* gas-phase reaction AlBr3(PMe3) → AlBr3 + PMe3: a collision-limit estimate on CCSD(T)//PBE0-D3(BJ) (remark: not checked against measurements) log10 of an upper bound on the high-pressure rate constant in s⁻¹ (200 °C) 1.9, log10 of an upper bound on the high-pressure rate constant in s⁻¹ (300 °C) 4.9, log10 of an upper bound on the high-pressure rate constant in s⁻¹ (400 °C) 6.9
* TiCl3 + Br⁻ channel of DEA to gaseous TiCl3Br: CCSD(T)//ωB97X-D3(BJ) (remark: not checked against measurements; some of this molecule's thresholds have a large triples correction) thermochemical threshold energy at 0 K 0.03 eV
* diamond cubic Si in Fd-3m, Ga on Si's site next to interstitial C, charge 0, spin 1/2, about C2v symmetry, nucleus: Si with 4 Si at 2.33 to 2.36 Å, 3.23 Å from the atom with the most spin, mean of 4 alike: hybrid DFT (HSE06) (remark: the isotropic part lacks core polarization) principal ²⁹Si hyperfine value (smallest in size) -31.3 MHz, principal ²⁹Si hyperfine value (middle in size) -32.3 MHz, principal ²⁹Si hyperfine value (largest in size) -44.1 MHz
* CNH* → NH* + C* on Mo(111): optB88-vdW//rev-vdW-DF2 (remark: the same calculation in rev-vdW-DF2 missed its lab check) activation barrier from the adsorbed reactant 0.57 eV
* amorphous InGaZnO4 (cooled at 270 K/ps), 11 non-hydroxyl O atoms (those within 4 Å of the defect) at interstitial H (charge -1; as a hydroxyl; nearest metals Ga at 2.3 Å, Ga at 2.8 Å, In at 3.3 Å, In at 3.3 Å and In at 3.6 Å): DFT (r2SCAN) (remark: not checked against measurements; a learned potential made the glass; metals trap two of the electrons, and in HSE06 such forms are almost never as stable as charge +1; without the cell's charged background, about 0.2 eV higher per unit of positive charge) mean initial-state O 1s binding-energy shift (relative to the same atoms without the defect) -0.06 eV
* β-silicon nitride in P6_3/m, phosphorus atom occupying a silicon lattice site, net magnetization 1 μB (q = 0), 0 μB (q = -1), metastable geometry for q = 0: HISS (remark: one charge is never the lowest (negative U); it has rearranged away from the named sites) mass-weighted displacement ΔQ between the charge states (0/-1) 8.22 amu^½ Å, largest displacement of an atom between the charge states (0/-1) 1.36 Å
* SiMe2(NMe2)2 adsorbed on hydroxylated bixbyite Y2O3(111), with 3.1 bridging OH per nm², coverage 0.52 per nm², intact: rev-vdW-DF2//r²SCAN+rVV10 (remark: not checked against measurements) adsorption energy (negative if bound) -0.81 eV
* anion-substituted WZ Al0.67Sc0.33N ([As] = 2.08% of anions), σ = 0, monodomain, single SQS configuration, Al32Sc16N47As: r²SCAN+rVV10 clamped-ion piezoelectric constant e33 -0.49 C/m², internal-strain part of the piezoelectric constant e33 2.89 C/m², clamped-ion elastic constant C33 362 GPa